Calculated properties

We ran HSE06 on AgCu2O4 (C2/c) and found that its density of states within about 0.4 eV of the Fermi energy is 0.207 states/eV per atom.
We ran HSE06 on indium-site platinum (PtIn) in cubic In2Ge2O7 (1 out of 8) and found that its theoretical largest gap near EF is 2.300 eV, its theoretical HOMO-LUMO energy gap ΔEHL is 2.300 eV, its net spin magnetic moment per cell is 1 Bohr magnetons and its maximum site-projected spin moment is 0.575 Bohr magnetons. Experimentally, undoped In2Ge2O7 (C2/m) has a band gap of 4.43 eV.
When tetragonal Co-Ni-Cu compound CoNi5Cu4 (P4/mmm) is calculated with PBEsol, the compression modulus is 206 GPa.
We ran r2SCAN+SOC on rhombohedral Ga13CN (R3m) (remark: doubtful: the cell and its end members may not have kept one structure) and found that its alloy formation enthalpy from the R-3m parent compounds Ga13C2 and Ga13N2 is -17.32 meV atom⁻¹.
We ran PET-OMAD-S (machine-learned potential) on antifluorite Mg2C(111) (15.7 Å slab) and found that its surface energy is 0.93 J m-2.
We ran PET-MAD-S 1.6 (machine-learned potential) on neutral antisite barium on the lanthanum sublattice (BaLa) in trigonal BaLa2Se3 (barium lanthanum selenide) (P-3m1) (24-atom simulation cell, with respect to the elemental phases) and found that its E_form is 0.09 eV.
When tetragonal Ca-Ga-Al compound CaGa2Al2(100) (P4/nmm) (4.3 Å slab) is calculated with r2SCAN+rVV10 (remark: doubtful), the density of states within about 0.2 eV of the Fermi energy is 0.348 states/eV per atom.
When iron-site cobalt (CoFe) in α-BiFeO3 (1 out of 6) is calculated with PBEsol, the substitution energy is 1.14 eV.